{"compound": "antifluorite Mg2Ge", "space_group": "Fm-3m", "system": "at 0.5 gigapascals", "method": "r2SCAN meta-GGA", "average electron effective mass [m0]": 0.24, "experimental value": "Mg2Ge (Fm-3m) at ambient pressure: electron mass 0.18 m_e (density-of-states)"}
{"compound": "Fe6CoPt", "space_group": "P4/mmm", "method": "PET-OMat-S (machine-learned potential)", "Voigt–Reuss–Hill shear modulus [GPa]": 71.77, "modulus of elasticity (Hill average) [GPa]": 188.1, "C11 [GPa]": 281.1, "C12 [GPa]": 68.20, "C13 [GPa]": 143.2, "C33 [GPa]": 217.4}
{"compound": "NbO", "space_group": "Pm-3m", "system": "-2% biaxial strain in the (001) plane", "method": "GGA-PBEsol", "lowest optical phonon frequency at Γ (imaginary shown as negative) [cm⁻¹]": 145.9}
{"compound": "cubic HfZn2O4", "space_group": "Fd-3m", "method": "HSE06@PBE", "theoretical E_g (direct) [eV]": 4.288}
{"compound": "rhombohedral HfAl2CaO6", "space_group": "R32", "method": "GGA-PBE", "remark": "doubtful: it includes the strain energy of another functional's geometry", "ΔH_f [eV per atom]": -3.07}
{"compound": "tetragonal Pt2SrAs2", "space_group": "P4/nmm", "system": "+3% (001) biaxial strain", "method": "GGA-PBEsol", "lattice parameter a [Å]": 4.565, "lattice parameter c [Å]": 9.607, "calculated density [g/cc]": 10.41, "average nearest-neighbor distance [Å]": 2.680, "minimum first-shell coordination distance d_min of As [Å]": 2.492, "longest center-to-vertex distance in the As coordination polyhedron [Å]": 2.578}
{"compound": "orthorhombic CdMg3N2I2", "space_group": "Cmm2", "method": "GGA-PBEsol", "lattice parameter a [Å]": 7.445, "b [Å]": 7.616, "lattice parameter c [Å]": 6.216, "calculated density [g/cc]": 4.402, "average nearest-neighbor distance [Å]": 2.266, "minimum first-shell coordination distance d_min of Mg [Å]": 2.040}
{"compound": "cubic GaAl2K", "space_group": "F-43m", "method": "r2SCAN meta-GGA", "ΔH_f [eV per atom]": 0.32}